Simulation summary

Compound	Symmetry	System	Theory	Remark	Result
(010)-oriented monoclinic Ba2Cu2HfSe5 surface	C2/m, #12	top layer Ba2Cu2HfSe5, then Ba2Cu2HfSe5, from the bulk band edges	r2SCAN+rVV10	-	ionization potential (IP) 3.9 eV
InGaZnO4	P2/m	Sn on In's site next to a vacancy of Ga, an ordered alloy	r2SCAN	v_Ga(-2) can rearrange into a lower defect; v_Ga can rearrange into a lower defect	pair binding energy (positive = bound) for (Sn_In-Va_Ga)⁻ formed from Sn_In⁺ + Va_Ga²⁻ 0.76 eV